Computed values

Q: What does r2SCAN give for the 13 O atoms (those within 4 Å of the defect) at an O vacancy holding one H (charge -1; as H on metal; the missing O was bonded to 1 In and 2 Ga; nearest metals In at 1.7 Å, Ga at 1.9 Å, Ga at 1.9 Å, Ga at 3.2 Å and Ga at 3.6 Å) in amorphous multicomponent oxide with In, Ga and Zn cations in a mole ratio of 1:4:1 (remark: not checked against measurements; a learned potential made the glass; metals trap two of the electrons, and in HSE06 such forms are almost never as stable as charge +1; without the cell's charged background, about 0.2 eV higher per unit of positive charge)?
A: The average defect-induced change in the initial-state O 1s binding energy of the same atoms is -0.09 eV.

Q: What does r2SCAN give for the 11 non-hydroxyl O atoms (those within 4 Å of the defect) at interstitial H (charge -1; as a hydroxyl; nearest metals In at 2.6 Å, Ga at 2.6 Å, In at 2.7 Å, Ga at 2.8 Å and In at 2.8 Å) in amorphous In-Ga-Zn oxide (In:Ga:Zn = 2:3:1) (remark: not checked against measurements; a learned potential made the glass; metals trap two of the electrons, and in HSE06 such forms are almost never as stable as charge +1; includes a lasting rearrangement of the glass; without the cell's charged background, about 0.2 eV higher per unit of positive charge)?
A: The average defect-induced change in the initial-state O 1s binding energy of the same atoms is -0.34 eV.